Calculated properties

When MoO₂ (molybdenum dioxide) (#227) is calculated with DFT-r2SCAN, the density of states within about 0.4 eV of the Fermi level is 0.657 states/eV per atom.
When a sheet of In6TeSe3S2 is calculated with HSE06@PBE (remark: doubtful), the ionization potential is 6.56 eV.
We ran DFT (LDA) on GeBi₂Se₂Te₂ (#160) and found that its lowest optical phonon at the zone centre (negative if imaginary) is 37.82 cm⁻¹.
When SnGe₂SeTe₂ (#156) is calculated with PET-OMat-S (machine-learned potential), the lowest optical phonon at the zone centre (negative if imaginary) is 43.32 cm⁻¹.
When the SnGe₂(112̄0) surface (#156) (d_slab = 4.3 Å, hydrogen termination) is calculated with DFT-PBE, the distance between the film's outermost nuclei other than H is 2.236 Å and the shortest distance between two atoms other than H is 2.464 Å.
When HfTiGe2O8 (Immm) is calculated with DFT-PBE, the mean electronic relative permittivity is 5.347 and the long-wavelength refractive index (mean over directions) is 2.312.
We ran DFT-PBE on a neutral vacancy on the Zr sublattice in ZrTi₂N₃ (#139) (calculated in a cell of 30 atoms) and found that its density of states within about 0.4 eV of the Fermi level is 0.352 states/eV per atom.
When α-tungsten disilicide is calculated with DFT-PBE, the lattice constant a is 3.227 Å, the lattice constant c is 7.866 Å, the density is 9.729 g/cm³, the mean distance to the nearest neighbour is 2.613 Å and the shortest distance between two atoms is 2.605 Å. In the lab, it shows a = 3.21, c = 7.88 Å (tetragonal) and a density of 9.75 g/cm³ (MoSi2 type (C11b), X-ray density).
We ran PET-MAD-S 1.6 (machine-learned potential) on the ordered Nb₀.₅Ta₀.₅C(110) surface (#123) (4.5 Å thick film) and found that its surface energy is 1.82 J/m2.
When a Ga-for-Al substitution in Ti₂AlC MAX phase (#194) (1 in every 8 substituted) is calculated with DFT-PBE, the substitution energy is -0.19 eV.
When Bi substituting for Te in ZrTe2 (P-3m1) (under -0.75% of biaxial strain in the (0001) plane, 1 in 18) is calculated with PET-MAD-S 1.6 (machine-learned potential) (remark: doubtful: it includes the strain energy of another functional's geometry), the substitution energy is 1.54 eV.
When a neutral Al-on-Ni antisite in PtNiCuAl3 (P4mm) (24-atom cell, from the pure elements) is calculated with MACE-MPA-0 (machine-learned potential), the formation energy is 2.15 eV.
We ran DFT-PBEsol on the (110) surface of chalcopyrite CuInS2 (I-42d) (3.9 Å film) and found that its ionization potential is 5.42 eV. Experimentally, CuInS2 (I-42d) has an ionisation energy of 5.05 eV.
We ran DFT (LDA) on a neutral vacancy on the Cd sublattice (site 3 of 3) in ordered Cd₀.₇₅Zn₀.₂₅S (#156) (-2.4% biaxial strain in the (0001) plane of the ordered structure, 32-atom supercell) and found that its mean outward shift of the defect site's first shell of neighbours is -0.244 Å and its largest shift of a host atom is 0.248 Å.
When the (010) surface of NiAl3 (C2/m) (8.3 Å film) is calculated with DFT-PBEsol, the density of states within about 0.2 eV of the Fermi level is 0.412 states/eV per atom.
We ran SCC-DFTB (tight binding) on the (111) facet of Ag (elemental silver) (16.4 Å thick film) and found that its surface energy is 1.08 J/m2. In the lab, Ag (Fm-3m) shows a mean surface energy of 1.12 J/m² (solid at melting point).